Task: estimate the Tersoff (force field) result for GeSi3 (space group R3m) (-2.4% biaxial strain in the (0001) plane).
Answer: minimum optical phonon frequency ω_min at the Γ point (imaginary modes negative) 149.9 cm⁻¹

Q: What does PBE give for tetragonal NbBiCa2O6 (space group No. 87)?
A: The formation energy from the elements is -2.4 eV/atom.